Calculated properties

* Cd2MgO6Zn3 (P3m1, #156), neutral vacancy on the Zn sublattice (site 3 of 3), 36-atom cell: HSEsol (remark: doubtful) net spin magnetization integrated over the cell 0.500 μ_B, maximum spin magnetic moment on a single atom 0.350 μ_B
* beta-tin, (100) facet, 8.9 Å film: LDA (remark: doubtful: it includes the strain energy of another functional's geometry) surface energy per unit area 0.56 J/m^2; vs experimental value: Sn (I41/amd): mean surface energy 0.685 J/m² (at the melting point)
* ordered W0.25Mo0.75 (Cmmm, #65), (010) facet, 6.7 Å film: PBE theoretical energy band gap 0.00 eV
* HfTiSi4 (Amm2): PBEsol volume 14.9 Å³/atom